According to DFT (PBEsol), PdPtGe2 [Pmn21] has a heat of formation of -0.52 eV atom⁻¹.
According to PET-OMat-S (machine-learned potential), PtSiC [F-43m] has a heat of formation of 0.91 eV atom⁻¹.
According to DFT-LDA, TaVSe5 [Cmmm] (remark: doubtful: it includes the strain energy of another functional's geometry) has a heat of formation of -0.10 eV atom⁻¹.
At the DFT-LDA level, KGaSiO4 [P63] shows a heat of formation of -2.71 eV atom⁻¹.
According to r2SCAN meta-GGA, AlIn3PSb3 [R3m] has a heat of formation of -0.26 eV atom⁻¹.
At the PBEsol+D3 level, CaIrO3-type Ga2O3 [Cmcm] (remark: doubtful: it includes the strain energy of another functional's geometry) shows a heat of formation of -1.76 eV atom⁻¹. As measured, Ga2O3 (β, monoclinic, C2/m) has a formation enthalpy of -1089.1 kJ/mol.
At the r2SCAN meta-GGA level, LaLuZr2O7 [Imma] shows a heat of formation of -3.75 eV atom⁻¹.
According to DFT (PBE), MnP-type NiSi [Pnma] (remark: doubtful: it includes the strain energy of another functional's geometry) has a heat of formation of -0.48 eV atom⁻¹. In the lab, it shows a formation enthalpy of -85.9 kJ/mol.
According to DFT (PBEsol), InAl2Sb3 [I-4m2] has a heat of formation of -0.09 eV atom⁻¹.
At the DFT (PBE) level, CrMn4GeC [Cmc21] shows a heat of formation of -0.06 eV atom⁻¹.
At the DFT (PBE) level, Ge11Sn [P3m1] shows a heat of formation of 0.04 eV atom⁻¹.
According to DFT (PBEsol), Sr2ScAsO6 [P4/mmm] has a heat of formation of -2.60 eV atom⁻¹.
According to DFT (PBEsol), KBiZr2Se6 [P4/mmm] (remark: doubtful: it includes the strain energy of another functional's geometry) has a heat of formation of -0.87 eV atom⁻¹.
At the r²SCAN+D3(BJ)-ATM level, Nb3Mo3C2N4 [P-3m1] shows a heat of formation of -0.52 eV atom⁻¹.
According to WC, Hf2ZrVO8 [Pmm2] (remark: doubtful: it includes the strain energy of another functional's geometry) has a heat of formation of -3.16 eV atom⁻¹.
According to DFT-LDA, Sr2SnZrO6 [Fm-3m] (remark: doubtful: it includes the strain energy of another functional's geometry) has a heat of formation of -3.19 eV atom⁻¹.